First-principles data

We ran DFT-PBEsol on FeCoNi (space group P3m1) (-2% uniaxial strain along [0001]) and found that its volume is 10.5 A^3/atom. When rhombohedral As$_2$MgTl$_2$ (space group R$\bar{3}$m) is calculated with DFT-PBEsol, the computed band gap E$_g$ is 0.00 eV. We ran DFT (LDA) on tetragonal Ga$_2$N$_5$SbSc$_2$ (space group I$\bar{4}$m2) (remark: doubtful: it includes the strain energy of another functional's geometry) and found that its ΔE$_f$ is -0.86 eV atom⁻¹. We ran DFT-PBEsol on a two-dimensional (2D) nanosheet of Bi$_2$GeTe$_4$ (+1% in-plane uniaxial strain perpendicular to the shortest lattice vector, other dimensions fixed) (remark: doubtful) and found that its VBM depth below vacuum is 4.70 eV.